Simulation summary

At the PBEsol+DMFT level, Cu2MoNi (space group P4/mmm) (on the lattice of MoRu2Ni) shows a largest long-lived d-shell local moment in the paramagnetic state of 1.515 μB and a max. d-shell μ_inst of 2.344 μB.